Task: estimate the r2SCAN meta-GGA result for chromium nitride (CrN) [Pm-3n].
Answer: maximum on-site magnetic moment 2.08 μB, magnetic polarization J 0.00 T, magnitude of the spin polarization at the Fermi level 0.0 % and energy of the lowest non-ferromagnetic order relative to the ferromagnetic state -39 meV per magnetic atom
As measured, CrN (phase not stated) has an ordered moment of 2.36 μB (for Cr, 4.2 K, low-temperature distorted phase, neutron diffraction).